Within r2SCAN-D4//PBE0-D3(BJ), the gas-phase reaction WOCl4 → WOCl3 + Cl is found to have a reaction enthalpy at 298 K of 306.3 kJ/mol.
Within DD-RSH-CAM, the H_O defect in O6 Pb2 Ti1 Zr1 in R3m (at the 9b lattice site, whose 1 titanium and 1 zirconium neighbours lie at a mean distance of 2.05 Å) (remark: this method missed its lab check on levels) is found to have a zero-phonon energy for hole capture at a centre of charge 0 of 3.10 eV, a Franck–Condon relaxation energy on hole trapping by the 0 charge state of 1.20 eV, an avg. phonon energy (h⁺ capture at q = 0) of 86 meV, a classical activation barrier to radiationless hole capture at a centre of charge 0 of 0.75 eV, a photoluminescence peak energy for radiative recombination of a valence-band hole with the defect in charge state 0 of 1.90 eV and a 300 K emission peak width (FWHM) for capture of a VBM hole by the 0 charge state of 0.78 eV.